Simulation summary

formula & space group & system & method & remark & vacuum work function [eV] & observed \\
\hline
TaNiAl2 & P4/mmm & (110) surface, 10.0 Å film & r2SCAN+rVV10 & - & 4.46 & - \\
YAgAl & P-6m2 & (11-20) surface, 11.4 Å film & HSE12s & doubtful: the cells may differ in a second way, such as a distortion that only some of them made, so their differences needn't come from the stated change & 3.81 & - \\
Ni$_{2}$AgIn$_{2}$ & - & slab model of the (11-20) surface, about 9 Å thick, with Co for the outermost Ag & BEEF-vdW & - & 4.56 & - \\
LaAu2Ag2 & I4/mmm & (100) surface, 8.0 Å film & EV93 & - & 3.02 & - \\
Nb$_{2}$IrSi$_{2}$(100) surface & P4/mbm & 9.2 Å film & optB88-vdW & - & 4.55 & - \\
Ti$_{2}$Mo$_{2}$Rh(110) surface & I4/mmm & 8.8 Å film & BEEF-vdW & - & 4.52 & - \\
Hf$_{2}$MoPtSi$_{2}$(010) surface & Pmc2$_{1}$ & 15.4 Å film & r2SCAN & - & 4.29 & - \\
Nb5Cu & P4/mmm & (110) surface, 9.3 Å film & GAM & - & 4.31 & - \\
Sn$_{2}$Si$_{3}$C$_{4}$Ge(010) surface & Imm2 & 6.9 Å film & LDA & - & 5.00 & - \\
Pb$_{2}$RuBiO$_{6}$(001) surface & P2$_{1}$/c & 16.6 Å film & PBEsol & not the ground state & 4.20 & - \\
Mg4La5Al & P4/mmm & (110) surface, 8.2 Å film & HSE06 & - & 3.21 & - \\
La2PtGa & P21/m & (010) surface, 8.6 Å film & r2SCAN+SOC & - & 3.09 & - \\
NbNi2 & - & (001) film, about 11 Å thick (on the ordered crystal's own axes) & r2SCAN & - & 4.62 & - \\
Cd$_{4}$HgO$_{5}$(001) surface & I4/m & 9.4 Å film & r2SCAN & doubtful & 5.03 & - \\
SrAu$_{3}$(11-20) surface & R-3m & 11.7 Å film & TM & - & 4.02 & - \\
Zn4Al3 & P63/m & (0001) surface, 11.5 Å film & r2SCAN & - & 4.04 & - \\
YPtP(11-20) surface & P-6m2 & 10.2 Å film & WC & - & 4.10 & - \\
ZrPd$_{2}$Ag(110) surface & P4/mmm & 7.3 Å film & v2-sregTM & doubtful & 4.41 & - \\
TaWC2 & - & (11-20) film, about 7 Å thick & HSE06 & - & 4.38 & - \\
Ni$_{3}$Fe(100) surface & P4/nmm & 6.1 Å film & HSE06 & - & 4.09 & - \\
NiGe4 & P4/nbm & (001) surface, 10.4 Å film & LDA & - & 4.70 & - \\
dichromium boride(101) surface & I4/mcm & 6.5 Å film & r2SCAN & - & 4.27 & Cr2B (phase not stated): work function 2.58 eV (298 K) \\
BaPd$_{2}$Au(10-10) surface & R-3m & 6.7 Å film & optB88-vdW & - & 3.57 & - \\
Pd$_{2}$Au$_{5}$Ag$_{2}$(100) surface & C2/m & 8.5 Å film & r2SCAN & doubtful & 4.82 & - \\
EuFe2Si2 & I4/mmm & (101) surface, 7.3 Å film & PBEsol & - & 4.55 & - \\
YRe$_{4}$Si$_{2}$(001) surface & P4$_{2}$/mnm & 10.3 Å film & HSE12s & - & 4.61 & - \\
TiW$_{2}$Mn(110) surface & F-43m & 8.6 Å film & BLYP & - & 3.91 & - \\
Pd$_{2}$B(001) surface & Pnnm & 6.2 Å film & HSE06 & doubtful & 4.85 & - \\
SrMg$_{2}$PtSi(100) surface & I4mm & 11.0 Å film & r2SCAN & - & 3.66 & - \\
Al2C & P-3m1 & (11-20) surface, 6.2 Å film & LDA & - & 4.55 & - \\
Zr$_{5}$AgIn$_{4}$(101) surface & P4/mmm & 9.2 Å film & r2SCAN & - & 3.71 & - \\
TaRh$_{2}$Al(100) surface & I4/mmm & 4.0 Å film & r2SCAN & - & 4.60 & - \\